DFT results

According to r²SCAN+rVV10 with HSE06 band edges, P2_12_12_1 As2O5 (101) covered by P6_3/mmc LiNbO2 (0001) has a valence-band edge of LiNbO2 above that of As2O5 of 3.73 eV and a conduction-band edge of LiNbO2 above that of As2O5 of 2.30 eV. At the r²SCAN+rVV10 level, F-43m AlSb(100) on I-42d CdSnAs2(100), fit 3 (remark: not checked against measurements) shows a valence-band edge of AlSb above that of CdSnAs2 of 0.21 eV and a conduction-band edge of AlSb above that of CdSnAs2 of 1.46 eV.